First-principles data

## (0001) Ge3Ir5 surface (R-3m)
DFT-r2SCAN results
surface energy: 1.7 J/m²

## Li2SnO3 (C2/m), (10-1) surface
DFT-r2SCAN results
surface energy: 0.9 J/m²

## MgTaCoZn (F-43m), (100) surface, no spin
DFT-r2SCAN results
remark: may be polar
surface energy: 1.4 J/m²

## (0 0 1) GaS2Y3 surface (Immm)
DFT-r2SCAN results
surface energy: 0.8 J/m²